{"compound": "Li4Ge4TaNb3O20", "space_group": "Pm", "method": "SevenNet-l3i5 (machine-learned potential)", "Hill-averaged shear modulus GH [GPa]": 43.81, "modulus of elasticity (Hill average) [GPa]": 113.6, "highest Gamma-point phonon wavenumber of the calculated cell [1/cm]": 907.3, "enthalpy of mixing ΔH_mix from the Pnma end members LiGeNbO5 and LiGeTaO5 [meV per atom]": 0.588}
{"compound": "ordered In0.75Ga0.25S", "space_group": "P3m1", "method": "PET-OMat-S+D3(BJ) (machine-learned potential)", "Hill-averaged shear modulus GH [GPa]": 16.97, "modulus of elasticity (Hill average) [GPa]": 43.47, "C11 [GPa]": 78.47, "C12 [GPa]": 28.32, "C13 [GPa]": 14.27, "C33 [GPa]": 43.94}
{"compound": "Sn2AsPCl2", "space_group": "Pm", "method": "rVV10", "Hill-averaged shear modulus GH [GPa]": 12.69, "modulus of elasticity (Hill average) [GPa]": 32.80, "polycrystalline Poisson's ratio ν (Hill average)": 0.293}
{"compound": "BaTaO3 (barium tantalum oxide)", "space_group": "Pm-3m", "method": "SevenNet-0 (machine-learned potential)", "Hill-averaged shear modulus GH [GPa]": 78.24, "modulus of elasticity (Hill average) [GPa]": 203.4, "C11 [GPa]": 312.5, "C12 [GPa]": 97.74, "C44 [GPa]": 63.17, "polycrystalline Poisson's ratio ν (Hill average)": 0.300}
{"compound": "Hf2NbTaTiC5", "space_group": "Imm2", "method": "PET-MAD-S 1.6 (machine-learned potential)", "Hill-averaged shear modulus GH [GPa]": 173.7, "modulus of elasticity (Hill average) [GPa]": 421.5, "highest Gamma-point phonon wavenumber of the calculated cell [1/cm]": 616.4, "enthalpy of mixing ΔH_mix from the Imm2 end members Hf2NbTi2C5 and Hf2NbTa2C5 [meV per atom]": -16.43, "polycrystalline Poisson's ratio ν (Hill average)": 0.214, "longitudinal sound velocity vl (polycrystalline) [km s⁻¹]": 6.672}
{"compound": "Cr5Te3S5", "space_group": "Cm", "method": "SevenNet-l3i5 (machine-learned potential)", "Hill-averaged shear modulus GH [GPa]": 25.81, "modulus of elasticity (Hill average) [GPa]": 66.35, "highest Gamma-point phonon wavenumber of the calculated cell [1/cm]": 291.4}
{"compound": "AgCu3O2 (silver copper oxide)", "space_group": "R-3m", "method": "MACE-MPA-0 (machine-learned potential)", "Hill-averaged shear modulus GH [GPa]": 5.13, "modulus of elasticity (Hill average) [GPa]": 15.03, "C11 [GPa]": 93.63, "C12 [GPa]": 67.96, "C13 [GPa]": 63.11, "C33 [GPa]": 77.19}
{"compound": "SnPbSi4Ge6", "space_group": "C222", "method": "PET-OMAD-S (machine-learned potential)", "Hill-averaged shear modulus GH [GPa]": 28.69, "modulus of elasticity (Hill average) [GPa]": 74.67, "highest Gamma-point phonon wavenumber of the calculated cell [1/cm]": 372.0, "enthalpy of mixing ΔH_mix from the I-4m2 end members SnSi2Ge3 and PbSi2Ge3 [meV per atom]": 0.754}